Q: What does PBEsol + non-self-consistent spin-orbit coupling on rescaled r2SCAN geometries give for an unsupported Ø 1.32 nm nanowire with [001] axial orientation, made of orthorhombic ZrSi2 (Cmcm, no. 63) (longitudinal transport at 300 K, one 30-atom Zr10Si20 unit per period) (remark: not checked against measurements)?
A: The conductance in the ballistic limit is 4.83 G₀, the ballistic conductance per unit area is 0.278 ×10¹⁵ S/m², the ballistic conductance per unit area relative to bulk is 0.736 and the conductivity normalised by its bulk value at the same constant τ is 0.432.

Task: estimate the RPBE on rescaled r2SCAN geometries result for an unsupported Ø 0.74 nm nanowire with [0001] axial orientation, made of hexagonal Re (P63/mmc, no. 194) (13-atom repeat unit, axial transport at 300 K) (remark: not checked against measurements).
Answer: conductance in the ballistic limit 4.68 G₀, ballistic conductance per unit area 0.832 ×10¹⁵ S/m², ballistic conductance per unit area relative to bulk 0.558, conductivity normalised by its bulk value at the same constant τ 0.329 and ratio of majority-spin to total ballistic conductance 81 %

Q: What does PBEsol on rescaled r2SCAN geometries give for an unsupported Ø 0.47 nm nanowire with [2-1-10] axial orientation, made of hexagonal Ti (P63/mmc, no. 194) (3-atom repeat unit, axial transport at 300 K) (remark: not checked against measurements)?
A: The conductance in the ballistic limit is 3.53 G₀, the ballistic conductance per unit area is 1.58 ×10¹⁵ S/m², the ballistic conductance per unit area relative to bulk is 2.43, the conductivity normalised by its bulk value at the same constant τ is 2.13 and the ratio of majority-spin to total ballistic conductance is 56 %.

Task: estimate the r2SCAN result for an unsupported Ø 0.99 nm nanowire with [100] axial orientation, made of cubic TaN (Fm-3m, no. 225) (longitudinal transport at 300 K, one 32-atom Ta16N16 unit per period) (remark: not checked against measurements; magnetic here, unlike the bulk, perhaps spuriously; functionals differ widely on its moments).
Answer: conductance in the ballistic limit (Fermi energy shifted by -0.2 eV) 8.54 G₀, conductance in the ballistic limit (Fermi energy shifted by -0.1 eV) 8.94 G₀, conductance in the ballistic limit (Fermi energy shifted by +0.1 eV) 8.50 G₀ and conductance in the ballistic limit (Fermi energy shifted by +0.2 eV) 8.06 G₀

Q: What does RPBE on rescaled r2SCAN geometries give for an unsupported Ø 1.07 nm nanowire with [2-1-10] axial orientation, made of hexagonal TaSi2 (P6222, no. 180) (longitudinal transport at 300 K, one 30-atom Ta10Si20 unit per period) (remark: not checked against measurements; partly reconstructed from the ideal cut; functionals differ widely on its moments)?
A: The conductance in the ballistic limit is 2.70 G₀, the ballistic conductance per unit area is 0.226 ×10¹⁵ S/m², the ballistic conductance per unit area relative to bulk is 0.612, the conductivity normalised by its bulk value at the same constant τ is 0.264 and the ratio of majority-spin to total ballistic conductance is 53 %.

Task: estimate the PBEsol + non-self-consistent spin-orbit coupling on rescaled r2SCAN geometries result for an unsupported Ø 0.76 nm nanowire with [110] axial orientation, made of cubic PtAl2 (Fm-3m, no. 225) (longitudinal transport at 300 K, one 11-atom Al7Pt4 unit per period) (remark: not checked against measurements; run without spin, though it may be magnetic).
Answer: conductance in the ballistic limit (Fermi energy shifted by -0.2 eV) 1.47 G₀, conductance in the ballistic limit (Fermi energy shifted by -0.1 eV) 2.01 G₀, conductance in the ballistic limit (Fermi energy shifted by +0.1 eV) 4.04 G₀ and conductance in the ballistic limit (Fermi energy shifted by +0.2 eV) 2.77 G₀

Q: What does PBEsol on rescaled r2SCAN geometries give for an unsupported Ø 0.64 nm nanowire with [110] axial orientation, made of cubic ScAl (Pm-3m, no. 221) (longitudinal transport at 300 K, one 8-atom Al4Sc4 unit per period) (remark: not checked against measurements)?
A: The conductance in the ballistic limit is 4.46 G₀, the ballistic conductance per unit area is 1.09 ×10¹⁵ S/m², the ballistic conductance per unit area relative to bulk is 2.86, the conductivity normalised by its bulk value at the same constant τ is 2.38 and the ratio of majority-spin to total ballistic conductance is 44 %.

Task: estimate the r2SCAN result for an unsupported Ø 0.83 nm nanowire with [100] axial orientation, made of tetragonal Ta2Si (I4/mcm, no. 140) (longitudinal transport at 300 K, one 21-atom Ta14Si7 unit per period) (remark: not checked against measurements; magnetic here, unlike the bulk, perhaps spuriously; functionals differ widely on its moments; another spin state competes; another spin state is nearly tied, and may conduct very differently).
Answer: conductance in the ballistic limit 1.97 G₀, ballistic conductance per unit area 0.280 ×10¹⁵ S/m², ballistic conductance per unit area relative to bulk 0.680, conductivity normalised by its bulk value at the same constant τ 0.517 and percentage of ballistic conductance from the spin channel that dominates transport 50 %